Simulation summary

Sr2ScVO6 (space group C2/m) by PBEsol → calculated minimum direct band gap 1.44 eV
AgLuSe2 (space group P2_12_12_1, orthorhombic) by r2SCAN → electron DOS mass 1.09 m_0, lightest principal electron mass 0.38 m_0, maximum directional electron effective mass 2.07 m_0, energy of the next band above the CBM at the same k-point, relative to the CBM 0.05 eV, hole density-of-states effective mass 0.63 m_0, mh* along the lightest direction 0.45 m_0
MgHgZn (space group P6_3/mmc, hexagonal) by r2SCAN → magnetization M 0.00 μB per atom
MgCdPtO4 (space group Imma, orthorhombic), temperature: 300 by Boltzmann equation in PET-MAD, on a structure that the potential relaxed and DFT didn't → direction-averaged lattice thermal conductivity at 300 K from the phonon BTE with a machine-learning interatomic potential 12.38 W/m-K, maximum directional lattice thermal conductivity κ_lat at T = 300 K (BTE with MLIP force constants) 17.15 W/m-K, smallest eigenvalue of κ_lat (ML potential, phonon BTE, T = 300 K) 9.64 W/m-K, lattice thermal conductivity anisotropy ratio κ_max/κ_min at 300 K (BTE, machine-learned potential) 1.78, average lattice thermal conductivity without isotope scattering at 300 K from the Boltzmann transport equation with a machine-learned interatomic potential 12.64 W/m-K, mean relative phonon linewidth at 300 K (BTE, machine-learning potential) 1.2 %
Rb2NaZn3P3 (space group P-62m) by HSE06 → calculated Eg 1.38 eV
Ag2SrSiS4 (space group I-42m, tetragonal) by r2SCAN → V/N 22.0 Å3/atom
BaCuCl (space group P4/nmm, tetragonal) by r2SCAN → V/N 32.2 Å3/atom
HfTi2Se2S4 (space group Cm), gap: HSE06, wavelength: 1350, thickness: 500 by r2SCAN+D4 with independent particles and HSE06's gap, at 1350 nm → index of refraction at 1350 nm 4.11, birefringence at 1350 nm 1.740